First-principles data

Within MACE-MPA-0+D3(BJ) (machine-learned potential), ordered HfSi0.5Ge0.5O4 [P-4m2] is found to have an enthalpy of mixing ΔH_mix from the F-43m end members HfSiO4 and HfGeO4 of 2.014 meV/atom.